Q: What does DFT-r2SCAN give for Gd11Y5O24 (C2) (at 300 K)?
A: The phonon thermal conductivity along the a axis is 9.1 W/mK, the lattice thermal conductivity along the b axis is 9.6 W/mK and the c-axis lattice thermal conductivity is 9.7 W/mK.

Q: What does DFT-r2SCAN give for Cu2ZnSiTeSe3 (Cm) (at 600 K)?
A: The phonon thermal conductivity (κph) is 2.4 W/mK, the isotopically pure lattice thermal conductivity is 2.4 W/mK, the lattice thermal conductivity including grain-boundary scattering (100 nm grains) is 1.4 W/mK, the thermal diffusivity of the lattice is 1.3 mm²/s, the constant-volume heat capacity is 1.82 MJ/(m³ K) and the heat-capacity-weighted anharmonic linewidth (% of frequency) is 5.1.